- PtSnSe in P213: r2SCAN+rVV10 max. principal κ_L (300 K, BTE, r2SCAN) 11.99 W/mK
- bismuth molybdenum oxide (Bi6MoO12) in R-3, rhombohedral: r2SCAN max. principal κ_L (300 K, BTE, r2SCAN) 1.55 W/mK